DFT results

B2GP-PLYP-D3(BJ)//ωB97X-D3(BJ) run on the gas-phase dissociation SiH2(tBu) → SiH2 + tBu (remark: not checked against measurements) finished: ΔE_diss(0 K) = 2.39 eV
r²SCAN-D4//ωB97X-D3(BJ) run on Br atom loss from gaseous TiCl₂Br₂ to form TiCl₂Br (remark: not checked against measurements) finished: ΔE_diss(0 K) = 3.52 eV
B2GP-PLYP-D3(BJ)//ωB97X-D3(BJ) run on the gas-phase dissociation SiH(NH2)3 → Si(NH2)3 + H (remark: not checked against measurements) finished: ΔE_diss(0 K) = 3.97 eV
r²SCAN-D4//ωB97X-D3(BJ) run on the gas-phase dissociation SnH2(NMe2) → SnH2 + NMe2 (remark: not checked against measurements) finished: ΔE_diss(0 K) = 1.62 eV
B2GP-PLYP-D3(BJ)//ωB97X-D3(BJ) run on H atom loss from gaseous SeH(SiH₃) to form Se(SiH₃) (remark: not checked against measurements) finished: ΔE_diss(0 K) = 3.17 eV
ωB97M-V//ωB97X-D3(BJ) run on gas-phase dissociation BMe2(PH3) → BMe(PH3) + CH3 (remark: not checked against measurements; a ground state's spin is unsure) finished: ΔE_diss(0 K) = 3.99 eV
ωB97M-V//ωB97X-D3(BJ) run on Br atom loss from gaseous IrBr₃ to form IrBr₂ (remark: not checked against measurements) finished: ΔE_diss(0 K) = 1.82 eV
B2GP-PLYP-D3(BJ)//ωB97X-D3(BJ) run on loss of AsH₃ from SnH₂(AsH₃) to give SnH₂ in the gas phase (remark: not checked against measurements) finished: ΔE_diss(0 K) = 0.58 eV
ωB97M-V//ωB97X-D3(BJ) run on loss of OH from WF₃(OH) to give WF₃ in the gas phase (remark: not checked against measurements; a ground state's spin is unsure) finished: ΔE_diss(0 K) = 4.63 eV
ωB97M-V//ωB97X-D3(BJ) run on gas-phase dissociation AlMe(NHtBu) → AlMe + NHtBu (remark: not checked against measurements) finished: ΔE_diss(0 K) = 2.55 eV
PBE0-D3(BJ)//ωB97X-D3(BJ) run on gas-phase dissociation Ir(MeCp)(CO) → Ir(CO) + MeCp (remark: not checked against measurements; a ground state's spin is unsure) finished: ΔE_diss(0 K) = 3.20 eV
r²SCAN-D4//ωB97X-D3(BJ) run on gas-phase dissociation Al(SiMe3)Cl → Al(SiMe3) + Cl (remark: not checked against measurements) finished: ΔE_diss(0 K) = 4.37 eV